First-principles data

Cs2GeCl4 in Pnma, (112) surface; r2SCAN+rVV10; specific surface energy: 0.26 J/m2
Ba2Sr6AlV3O16 in P-1, (001) surface, on: anion; r2SCAN+U; E_ads(H) on an anion: -0.99 eV